{"formula": "Mg2Cd3S4Se", "sg": "Imm2", "case": "(010) face, 8.2 Å film", "xc": "r2SCAN+rVV10", "calculated lowest direct bandgap [eV]": 2.243}
{"formula": "Ti2Pt2S5O3", "sg": "Cm", "xc": "r²SCAN", "mean nearest-neighbour (NN) distance of oxygen for a coordination number of 3 [Å]": 2.121, "mean nearest-neighbour (NN) distance of sulfur for a coordination number of 3 [Å]": 2.416}
{"formula": "RuPt8", "sg": "I4/mmm", "xc": "vdW-DF-cx", "D(E) averaged from about 0.2 eV below to about 0.2 eV above E_F [states/eV per atom]": 1.846}
{"formula": "PdF4 (palladium(IV) fluoride)", "sg": "Fdd2", "case": "(100) face, 13.8 Å film", "xc": "GGA-PBEsol", "conduction band minimum below the vacuum level [eV]": 8.56}
{"formula": "GaI2 (digallium tetraiodide)", "sg": "C2", "xc": "HSE", "calculated energy band gap [eV]": 3.48}
{"formula": "Hf2TiTaN", "sg": "P4/mmm", "case": "neutral Ta vacancy defect, 40-atom cell, from the pure elements", "xc": "WC", "remark": "doubtful: it includes the strain energy of another functional's geometry", "formation energy [eV]": 1.94}
{"formula": "Au3In", "case": "(001) film, about 10 Å thick, with Sb for the outermost In", "xc": "GGA-PBEsol", "work function [eV]": 4.66}
{"formula": "LiN3", "sg": "R-3m", "case": "(11-20) surface, 4.9 Å film", "xc": "HSE", "calculated energy band gap [eV]": 5.04}
{"formula": "WNi9Sn2", "sg": "P4/mmm", "xc": "BEEF-vdW", "D(E) averaged from about 0.4 eV below to about 0.4 eV above E_F [states/eV per atom]": 0.779}
{"formula": "ordered Hf0.75Zr0.25Cl2", "sg": "Cm", "xc": "LDA", "average volume per atom [A^3/atom]": 19.8}
{"formula": "WIr3", "sg": "Pmmn", "xc": "r²SCAN", "D(E) averaged from about 0.2 eV below to about 0.2 eV above E_F [states/eV per atom]": 0.566}
{"formula": "RuNiCu2", "sg": "R3m", "case": "(11-20) surface, 3.9 Å film", "xc": "HSE03", "remark": "doubtful: it includes the strain energy of another functional's geometry", "surface energy [J/m^2]": 1.64}